amorphous GeS2, reaction S-S + CH3OH → S-OCH3 + H-S of one molecule with one S-S bond, at one 2.06 Å bond picked for a low transition state, with the attacked S bonded to 1 S and 1 Ge, and the leaving S to 1 S and 1 Ge at an angle of 93° to the bond by rev-vdW-DF2 on r2SCAN+rVV10 geometries (remark: barely checked against measurements; a learned potential made the glass; other bonds change too; probably about 0.2 eV too low, to judge by coupled cluster on molecules; the highest of 2 saddles; a higher saddle may lie on the way) => energy of the activated complex relative to the free gas and the bare glass 2.06 eV, barrier height from the molecule's lowest-energy configuration adjacent to the bond 2.24 eV